When Na2Pd3O4 [Immm, No. 71] is calculated with r2SCAN, the electron effective mass for density of states calculations is 4.86 m₀, the effective electron mass m_n* in the direction of lowest mass is 0.92 m₀, the largest principal value of the conduction-band effective mass tensor is 44 m₀, the splitting between the lowest and next conduction bands at the conduction band minimum is 0.96 eV, the hole density-of-states effective mass is 2.72 m₀ and the hole effective mass in the lightest direction is 0.31 m₀.